Co2CuGe (I4/mmm) was studied in r2SCAN meta-GGA, where its elastic constant (C11) equals 298 GPa, its elastic constant (C12) equals 75.0 GPa, its elastic constant (C13) equals 147 GPa, its elastic constant (C33) equals 209 GPa, its elastic constant (C44) equals 127 GPa and its elastic constant (C66) equals 51.7 GPa. Within r2SCAN meta-GGA, SrNbSi2O7 (C2) is found to have an elastic constant (C46) of 26.7 GPa. Within r2SCAN meta-GGA, La3Zn4Sn2 (C2/m) is found to have an elastic constant (C11) of 108 GPa, an elastic constant (C12) of 45.5 GPa, an elastic constant (C13) of 24.0 GPa, an elastic constant (C22) of 122 GPa, an elastic constant (C23) of 43.8 GPa and an elastic constant (C33) of 122 GPa. Within r2SCAN meta-GGA, Y2Mg3Zn2 (C2/m) is found to have an elastic constant (C44) of 48.7 GPa, an elastic constant (C55) of 19.8 GPa, an elastic constant (C66) of 31.8 GPa, an elastic constant (C15) of 6.3 GPa, an elastic constant (C25) of 1.8 GPa and an elastic constant (C35) of -11.5 GPa. Ba2Ru2Si2C (C2/m) was studied in r2SCAN meta-GGA, where its elastic constant (C46) equals 0.6 GPa. Na2B2O4(OH)4·6H2O (P-1) was studied in r2SCAN+rVV10, where its elastic constant (C11) equals 53.4 GPa, its elastic constant (C12) equals 21.4 GPa, its elastic constant (C13) equals 20.7 GPa, its elastic constant (C22) equals 61.0 GPa, its elastic constant (C23) equals 31.7 GPa and its elastic constant (C33) equals 51.0 GPa. Within r2SCAN meta-GGA, V5P3N (P6_3/mcm) is found to have an elastic constant (C11) of 391 GPa, an elastic constant (C12) of 131 GPa, an elastic constant (C13) of 121 GPa, an elastic constant (C33) of 302 GPa and an elastic constant (C44) of 83.6 GPa. AgBiSF2 (Cmcm) was studied in r2SCAN meta-GGA (remark: elastically unstable), where its elastic constant (C11) equals 89.5 GPa, its elastic constant (C12) equals 23.3 GPa, its elastic constant (C13) equals 51.0 GPa, its elastic constant (C22) equals 43.0 GPa, its elastic constant (C23) equals 39.2 GPa and its elastic constant (C33) equals 129 GPa. LaZnGe (P6_3/mmc) was studied in r2SCAN meta-GGA, where its elastic constant (C11) equals 153 GPa, its elastic constant (C12) equals 33.7 GPa, its elastic constant (C13) equals 53.8 GPa, its elastic constant (C33) equals 95.2 GPa and its elastic constant (C44) equals 60.3 GPa. Ba3Pd2Ge4 (C2/m) was studied in r2SCAN meta-GGA, where its elastic constant (C44) equals 28.4 GPa, its elastic constant (C55) equals 35.5 GPa, its elastic constant (C66) equals 27.1 GPa, its elastic constant (C15) equals -5.1 GPa, its elastic constant (C25) equals -13.7 GPa and its elastic constant (C35) equals -10.8 GPa. Within r2SCAN+rVV10, Y5Sb4Te (I4/m) is found to have an elastic constant (C16) of 20.7 GPa. ordered W0.5Mo0.5 (P2_1/m) was studied in r2SCAN meta-GGA, where its elastic constant (C11) equals 471 GPa, its elastic constant (C12) equals 212 GPa, its elastic constant (C13) equals 210 GPa, its elastic constant (C22) equals 482 GPa, its elastic constant (C23) equals 199 GPa and its elastic constant (C33) equals 480 GPa. Within r2SCAN meta-GGA, ZrPdSb (Pnma) is found to have an elastic constant (C44) of 56.1 GPa, an elastic constant (C55) of 20.2 GPa and an elastic constant (C66) of 31.6 GPa. ZrPdCu2 (Pmmn) was studied in r2SCAN meta-GGA, where its elastic constant (C44) equals 64.6 GPa, its elastic constant (C55) equals 17.4 GPa and its elastic constant (C66) equals 38.8 GPa. KGeTe3 (P-1) was studied in r2SCAN+rVV10, where its elastic constant (C11) equals 39.1 GPa, its elastic constant (C12) equals 11.2 GPa, its elastic constant (C13) equals 11.3 GPa, its elastic constant (C22) equals 25.8 GPa, its elastic constant (C23) equals 11.3 GPa and its elastic constant (C33) equals 33.0 GPa. Ca8NiZn2 (C2/m) was studied in r2SCAN meta-GGA, where its elastic constant (C11) equals 24.2 GPa, its elastic constant (C12) equals 20.0 GPa, its elastic constant (C13) equals 19.6 GPa, its elastic constant (C22) equals 34.1 GPa, its elastic constant (C23) equals 15.5 GPa and its elastic constant (C33) equals 27.6 GPa. Sr5Si4 (C2/m) was studied in r2SCAN meta-GGA, where its elastic constant (C44) equals 40.1 GPa, its elastic constant (C55) equals 29.0 GPa, its elastic constant (C66) equals 34.7 GPa, its elastic constant (C15) equals -7.5 GPa, its elastic constant (C25) equals 4.4 GPa and its elastic constant (C35) equals -19.8 GPa. YRh6As4 (P-6m2) was studied in r2SCAN meta-GGA, where its elastic constant (C11) equals 299 GPa, its elastic constant (C12) equals 142 GPa, its elastic constant (C13) equals 148 GPa, its elastic constant (C33) equals 270 GPa and its elastic constant (C44) equals 43.8 GPa. BaLu2O4 (Fd-3m) was studied in r2SCAN meta-GGA, where its elastic constant (C11) equals 146 GPa, its elastic constant (C12) equals 107 GPa and its elastic constant (C44) equals 50.8 GPa. LaSbO2Se (Cmcm) was studied in r2SCAN meta-GGA, where its elastic constant (C44) equals 51.5 GPa, its elastic constant (C55) equals 46.3 GPa and its elastic constant (C66) equals 37.7 GPa. Within r2SCAN+rVV10, AgP15 (P-1) is found to have an elastic constant (C44) of 25.3 GPa, an elastic constant (C55) of 16.4 GPa, an elastic constant (C66) of 38.3 GPa, an elastic constant (C14) of -2.1 GPa, an elastic constant (C15) of -9.2 GPa and an elastic constant (C16) of 15.5 GPa. Ba2IrPtIn4 (Amm2) was studied in r2SCAN meta-GGA, where its elastic constant (C44) equals 25.0 GPa, its elastic constant (C55) equals 27.0 GPa and its elastic constant (C66) equals 48.8 GPa. Within r2SCAN+rVV10, Sr2CuAgSb2 (P-6m2) is found to have an elastic constant (C11) of 127 GPa, an elastic constant (C12) of 42.4 GPa, an elastic constant (C13) of 24.5 GPa, an elastic constant (C33) of 64.7 GPa and an elastic constant (C44) of 30.9 GPa. C20H20N2O8Zn (P-1) was studied in r2SCAN+rVV10, where its elastic constant (C44) equals 18.5 GPa, its elastic constant (C55) equals 11.8 GPa, its elastic constant (C66) equals 7.9 GPa, its elastic constant (C14) equals 2.4 GPa, its elastic constant (C15) equals -0.8 GPa and its elastic constant (C16) equals 0.3 GPa. La5SnSi2 (I4/mcm) was studied in r2SCAN meta-GGA, where its elastic constant (C11) equals 95.3 GPa, its elastic constant (C12) equals 40.6 GPa, its elastic constant (C13) equals 34.8 GPa, its elastic constant (C33) equals 53.5 GPa, its elastic constant (C44) equals 26.9 GPa and its elastic constant (C66) equals 24.5 GPa. Within r2SCAN meta-GGA, Cu5Zn4Ga (P4/mmm) is found to have an elastic constant (C11) of 138 GPa, an elastic constant (C12) of 129 GPa, an elastic constant (C13) of 130 GPa, an elastic constant (C33) of 138 GPa, an elastic constant (C44) of 89.0 GPa and an elastic constant (C66) of 92.4 GPa. Within r2SCAN meta-GGA, YCo2Ni (R-3m) is found to have an elastic constant (C11) of 214 GPa, an elastic constant (C12) of 117 GPa, an elastic constant (C13) of 74.2 GPa, an elastic constant (C33) of 215 GPa, an elastic constant (C44) of 42.1 GPa and an elastic constant (C14) of 7.5 GPa. Within r2SCAN+rVV10, CrTa2S6 (C2/m) is found to have an elastic constant (C44) of 40.2 GPa, an elastic constant (C55) of 38.9 GPa, an elastic constant (C66) of 30.0 GPa, an elastic constant (C15) of 16.2 GPa, an elastic constant (C25) of 9.3 GPa and an elastic constant (C35) of 31.1 GPa. Ag4MnSb2S6 (P21/c) was studied in r2SCAN meta-GGA, where its elastic constant (C46) equals -1.4 GPa. Within r2SCAN+rVV10, NaClO4·2H2O (P-1) is found to have an elastic constant (C44) of 7.0 GPa, an elastic constant (C55) of 3.3 GPa, an elastic constant (C66) of 12.4 GPa, an elastic constant (C14) of 1.1 GPa, an elastic constant (C15) of -3.1 GPa and an elastic constant (C16) of 0.6 GPa. Within r2SCAN meta-GGA, A-type Y2O3 is found to have an elastic constant (C11) of 262 GPa, an elastic constant (C12) of 149 GPa, an elastic constant (C13) of 101 GPa, an elastic constant (C33) of 183 GPa, an elastic constant (C44) of 88.2 GPa and an elastic constant (C14) of 52.7 GPa. BiZnInS4 (Imma) was studied in r2SCAN meta-GGA, where its elastic constant (C44) equals 34.5 GPa, its elastic constant (C55) equals 30.1 GPa and its elastic constant (C66) equals 18.0 GPa.